Computed values

compound; system; method; remark; substitutional-solute segregation energy to the NiSi fracture surface from bulk NiSi (negative for favorable segregation) [eV]
Sb substituting for Si at the coincidence interface of Pnma NiSi(010) with two sheets of graphene; 1 solute per 1.13 nm², 4:21 surface-cell coincidence, twist 12.6°, graphene strain 2.4% and 1%; r²SCAN+rVV10; "not checked against measurements; an idealized interface, with no sites tried inside the graphene"; -2.42